{"compound": "Ba2CdN2", "space_group": "I4/mmm, tetragonal", "system": "uniaxial strain ∥ [110]: +0.5%", "method": "GLLB-SC", "remark": "doubtful", "hole effective mass (harmonic mean over directions) [m₀]": 0.901}